Calculated properties

When interstitial O in amorphous In-Ga-Zn oxide (In:Ga:Zn = 2:3:1) (charge 0, as a peroxide ion, with O bonded to Ga at 2.09 Å, In at 2.26 Å, In at 2.42 Å, and O bonded to In at 2.18 Å, In at 2.28 Å) is calculated with r2SCAN (remark: a learned potential made the glass), the bond distance R_O–O is 1.497 Å, the highest harmonic vibrational frequency of the defect atoms (host fixed) is 865 cm⁻¹ and the average Bader charge of those O atoms is -0.72 e.